Simulation summary

formula, symmetry, system, observed, method, result
iridarsenite (IrAs₂), "P2₁/c, monoclinic", "(001) surface plane, slab thickness = 5.7 Å", "bulk IrAs2 (P21/c): optical gap = 1.0 eV (298 K, approximate)", DFT (PBEsol), calculated band-gap energy 0.00 eV
Sb₂SeTe₂, -, "neutral V_Sb (next to 3 Se and 3 Te) in a sheet, 35-atom supercell", -, WC, calculated largest gap near E_F 0.884 eV; calculated energy of the lowest unoccupied state relative to the highest occupied state 0.000 eV